| compound | space group | functional | result | experiment |
|---|---|---|---|---|
| Mo4Sb | No. 129 | r²SCAN | ρ 9.38 g/cm3; formation energy with respect to competing phases 39 meV per atom; cohesive energy (E_coh) 4.97 eV per atom; D(EF) 0.38 per eV per atom | - |
| GaLa2Rh2 | No. 15 | r²SCAN | ρ 8.34 g/cm3; formation energy with respect to competing phases 2 meV per atom; cohesive energy (E_coh) 5.17 eV per atom; D(EF) 0.45 per eV per atom | - |
| LaMgSn | No. 62 | r²SCAN | ρ 5.50 g/cm3; formation energy with respect to competing phases 7 meV per atom; cohesive energy (E_coh) 3.67 eV per atom; D(EF) 0.44 per eV per atom | - |
| Ba3NaNd8O20Pd4 | No. 79 | r²SCAN | ρ 7.19 g/cm3; formation energy with respect to competing phases 37 meV per atom; D(EF) 0.46 per eV per atom | - |
| Ga4Re5Si6 | No. 85 | r²SCAN | ρ 11.33 g/cm3; formation energy with respect to competing phases 38 meV per atom; cohesive energy (E_coh) 5.44 eV per atom; D(EF) 0.17 per eV per atom | - |
| ZrSnSb | Pnma | PBEsol | ρ 7.88 g/cm3; D(EF) 0.45 per eV per atom | - |
| Au2Mg10Pd9 | No. 147 | r²SCAN | ρ 7.90 g/cm3; formation energy with respect to competing phases 11 meV per atom; cohesive energy (E_coh) 3.58 eV per atom; D(EF) 0.37 per eV per atom | - |
| AuBaPd | No. 194 | r²SCAN+rVV10 | ρ 9.17 g/cm3; formation energy with respect to competing phases 69 meV per atom; cohesive energy (E_coh) 4.14 eV per atom; D(EF) 0.34 per eV per atom | - |
| CaGe3La | No. 63 | r²SCAN | ρ 5.43 g/cm3; formation energy with respect to competing phases 28 meV per atom; cohesive energy (E_coh) 4.27 eV per atom; D(EF) 0.50 per eV per atom | - |
| MgRu2Sb | No. 225 | r²SCAN | ρ 9.46 g/cm3; formation energy with respect to competing phases 39 meV per atom; cohesive energy (E_coh) 4.44 eV per atom; D(EF) 0.35 per eV per atom | - |
| zavaritskite (bismuthyl fluoride) | No. 129 | optB86b-vdW | ρ 9.25 g/cm3 | density = 9.1 g/cm³ (E0_1 type) |
| SrPd | Cmcm | r²SCAN | ρ 5.94 g/cm3; formation energy with respect to competing phases -13 meV per atom; cohesive energy (E_coh) 3.55 eV per atom; D(EF) 0.24 per eV per atom | - |
| Na2MoO4 | Fd-3m | r²SCAN | ρ 3.67 g/cm3; formation energy with respect to competing phases -103 meV per atom; cohesive energy (E_coh) 4.97 eV per atom | density = 3.6 g/cm³ (cubic, H1_1 type) |
| Rb6B16N16Te3 | P312 | r²SCAN | ρ 2.63 g/cm3; formation energy with respect to competing phases 37 meV per atom; cohesive energy (E_coh) 5.86 eV per atom | - |
| Ga2LaNi | No. 63 | r²SCAN | ρ 7.26 g/cm3; formation energy with respect to competing phases 27 meV per atom; cohesive energy (E_coh) 4.21 eV per atom; D(EF) 0.49 per eV per atom | - |
| Cs4LiO4Si | No. 81 | PBE | ρ 2.27 g/cm3; cohesive energy (E_coh) 3.99 eV per atom; D(EF) 0.17 per eV per atom | - |
| AlCMn3 | No. 221 | r²SCAN | ρ 5.46 g/cm3; cohesive energy (E_coh) 4.36 eV per atom; D(EF) 0.515 per eV per atom | - |
| Ir3Zn | No. 44 | r²SCAN | ρ 18.99 g/cm3; formation energy with respect to competing phases -2 meV per atom; cohesive energy (E_coh) 5.83 eV per atom; D(EF) 0.44 per eV per atom | - |
| N-wollastonite (YSiO2N) | C2/c | r²SCAN | ρ 4.18 g/cm3; formation energy with respect to competing phases 0 meV per atom; cohesive energy (E_coh) 6.73 eV per atom | - |
| Si2V2YZr | No. 99 | r²SCAN | ρ 5.31 g/cm3; cohesive energy (E_coh) 5.42 eV per atom; D(EF) 0.819 per eV per atom | - |
| lutetium oxide fluoride | No. 129 | r²SCAN+D4 | ρ 9.26 g/cm3 | - |
| Ge3SSb2Ti3 | No. 11 | r²SCAN | ρ 6.57 g/cm3; formation energy with respect to competing phases 74 meV per atom; cohesive energy (E_coh) 4.34 eV per atom; D(EF) 0.35 per eV per atom | - |
| H3Li4Pd3 | No. 123 | r²SCAN | ρ 5.56 g/cm3; formation energy with respect to competing phases 9 meV per atom; cohesive energy (E_coh) 2.99 eV per atom; D(EF) 0.14 per eV per atom | - |
| K2Si4O9 | C2 | r²SCAN | ρ 2.31 g/cm3; formation energy with respect to competing phases 20 meV per atom; cohesive energy (E_coh) 5.90 eV per atom | K2Si4O9 (phase not stated): density = 2.335 g/cm³ |